Computed values

Q: What does HSE06 give for a Br_S center (5-fold site) in a sheet of ordered Sb2S1.5Te1.5 (on 1 of 6 sublattice sites) (remark: doubtful)?
A: The work function Φ is 4.1 eV.

Task: estimate the LDA result for the (010) surface plane of rammelsbergite (nickel diarsenide) (#58) (film thickness 11.5 Å) (remark: doubtful: it includes the strain energy of another functional's geometry).
Answer: specific surface energy 1.4 J/m²

Task: estimate the PBE result for an I_Te center (site 2 of 5) in monoclinic Li2SiMoTe6 (#8) (on 1 of 18 sublattice sites).
Answer: energy of substitution -0.5 eV

Task: estimate the PBE result for the (010) surface plane of orthorhombic Al3CuCoRu (#38) (film thickness 4.1 Å) (remark: doubtful).
Answer: maximum local spin moment 0.442 Bohr magnetons

Task: estimate the PBE0 result for hexagonal CuCs3O (#194).
Answer: calculated electronic band gap 3.1 eV

Task: estimate the PET-OMAD-S (machine-learned potential) result for SrSi2 (P-3m1) (remark: without LO-TO splitting).
Answer: highest optical phonon frequency at Γ 426 cm⁻¹

Task: estimate the PBE+D3 result for a neutral In vacancy (next to 3 As and 1 P) in In2Ga2PAs3 (R3m) (32-atom cell).
Answer: net spin magnetization integrated over the cell 0.953 Bohr magnetons and maximum local spin moment 0.604 Bohr magnetons

Task: estimate the PBEsol result for Si substituting for P in TiP2O7 (Pa-3) (1 in 8).
Answer: unit-cell parameter a 8.189 Å, mean dopant–neighbour distance over the 4 closest atoms 1.615 Å and per-atom volume change ΔV/V0 0.947 %